First-principles data

crystal & system & functional & remark & 0 K thermochemical threshold energy [eV] \\
\hline
dissociative (e,2e) reaction of gas-phase RuHF$_2$ leading to neutral RuHF and the F⁺ ion & - & B2GP-PLYP-D3(BJ)//ωB97X-D3(BJ) & not checked against measurements; a ground state's spin is unsure & 22.15 \\
gas-phase dissociative ionization e⁻ + SnCl(OMe) → Sn(OMe) + Cl⁺ + 2 e⁻ & - & B2GP-PLYP-D3(BJ)//ωB97X-D3(BJ) & not checked against measurements & 17.05 \\
the gas-phase dissociative electron attachment e⁻ + GaCl(OH2) → GaCl⁻ + H2O & - & ωB97M-V//ωB97X-D3(BJ) & not checked against measurements & 0.14 \\
gas-phase dissociative ionization e⁻ + Rh(C4H6) → Rh + 1,3-C4H6⁺ + 2 e⁻ & ligand: butadiene & PBE0-D3(BJ)//ωB97X-D3(BJ) & not checked against measurements; a ground state's spin is unsure; an atom's spin-orbit lowering may be too small & 10.72 \\